DFT results

1. Pd20Te7 in R-3, no. 148, Pd-site Cd (site 3 of 4), 1 of 20 replaced: r²SCAN near-Fermi-level density of states (DOS, window half-width ≈ 0.4 eV) 0.425 states/eV per atom
2. Ge3Sb2SeTe5 in P1, no. 1, Ge-site Bi (site 2 of 3), 1 of 9 replaced: rVV10 near-Fermi-level density of states (DOS, window half-width ≈ 0.4 eV) 0.357 states/eV per atom
3. HfMn2Al4 in I4/mmm, no. 139: HSE06 near-Fermi-level density of states (DOS, window half-width ≈ 0.4 eV) 0.313 states/eV per atom, spin polarisation in the vicinity of the Fermi level -22.31 %, maximum local spin moment 3.518 Bohr magnetons
4. Ba5Al5Sn in P-6m2, no. 187: r²SCAN (remark: doubtful) near-Fermi-level density of states (DOS, window half-width ≈ 0.4 eV) 0.372 states/eV per atom
5. Sr2Pd3ZnSi4 in P-4m2, no. 115, Si-site As (site 2 of 3), 5% As doping: HSE06 near-Fermi-level density of states (DOS, window half-width ≈ 0.4 eV) 0.324 states/eV per atom
6. Fe3Al in Fm-3m, no. 225, Fe-site Cu (next to 8 Fe), 1 of 24 replaced: BEEF-vdW near-Fermi-level density of states (DOS, window half-width ≈ 0.4 eV) 0.937 states/eV per atom, spin polarisation in the vicinity of the Fermi level -47.60 %, total spin moment ms of the cell 47.29 Bohr magnetons, maximum local spin moment 2.435 Bohr magnetons
7. Cr2TiTa2C5 in R3m: r²SCAN (remark: not the ground state) near-Fermi-level density of states (DOS, window half-width ≈ 0.4 eV) 0.311 states/eV per atom, spin polarisation in the vicinity of the Fermi level 30.79 %, maximum local spin moment 2.266 Bohr magnetons
8. Zr5Te6 in P-3m1, no. 164, Zr-site Lu (site 1 of 4), 1 of 15 replaced: PBEsol near-Fermi-level density of states (DOS, window half-width ≈ 0.4 eV) 0.604 states/eV per atom
9. VNi6Si in P4/mmm, no. 123, Ni-site Pt (next to 8 Ni and 4 Si), 16.7% Pt doping: HSE06 (remark: doubtful: the average over energy may be far from the value at the Fermi level itself, and can even change the other way) near-Fermi-level density of states (DOS, window half-width ≈ 0.4 eV) 0.525 states/eV per atom
10. Ga4AlSb5 in F222: HSE06 near-Fermi-level density of states (DOS, window half-width ≈ 0.4 eV) 0.341 states/eV per atom
11. CaNbO3 in R3c, Fe substituting for Ca, 1 in 6: r²SCAN+rVV10 near-Fermi-level density of states (DOS, window half-width ≈ 0.4 eV) 0.307 states/eV per atom, spin polarisation in the vicinity of the Fermi level -34.05 %, maximum local spin moment 3.328 Bohr magnetons
12. Cu10Sn3 in P63/m: HSE06 near-Fermi-level density of states (DOS, window half-width ≈ 0.4 eV) 0.175 states/eV per atom